* a-In–Ga–Zn–O with cation ratio In:Ga:Zn = 1:3:6, O atom (neighbours Zn at 1.96 Å (which has 3 O), Zn at 2.05 Å (4 O), In at 2.19 Å (5 O), In at 2.26 Å (5 O); 2.94 Å from the defect) at an O vacancy holding one H (charge 0; as H on metal; the missing O was bonded to 1 Ga and 3 Zn; nearest metals Zn at 1.5 Å, Zn at 1.9 Å, Zn at 2.3 Å, Ga at 2.5 Å and In at 3.6 Å): r²SCAN (remark: not checked against measurements; a learned potential made the glass; it may ionize in a larger cell; this form is never the stable one in HSE06) Fermi contact coupling A<sub>iso</sub> of ¹⁷O -42.8 MHz, ¹⁷O hyperfine coupling A<sub>xx</sub> (smallest-magnitude principal value) -35.0 MHz, ¹⁷O hyperfine principal value (intermediate in magnitude) -35.2 MHz, ¹⁷O HFC tensor principal value of greatest magnitude -58.2 MHz